At the r²SCAN level, CuAlSeS [I2_12_12_1] shows a NLO coefficient d_powder of 2.03 pm/V, a d_max for E(2ω) ∥ E(ω) of 2.78 pm/V and a Miller coefficient of 0.012 pm/V.
According to r²SCAN, Na2NiO2 [Cmc21] has a NLO coefficient d_powder of 1.99 pm/V, a d_max for E(2ω) ∥ E(ω) of 3.44 pm/V and a Miller coefficient of 0.075 pm/V.
At the r²SCAN level, vuagnatite (CaAlSiO4(OH)) shows a NLO coefficient d_powder of 0.05 pm/V, a d_max for E(2ω) ∥ E(ω) of 0.07 pm/V and a Miller coefficient of 0.006 pm/V.
According to r²SCAN, GaAl2N3 [Cc] has a NLO coefficient d_powder of 1.41 pm/V and a d_max for E(2ω) ∥ E(ω) of 1.95 pm/V.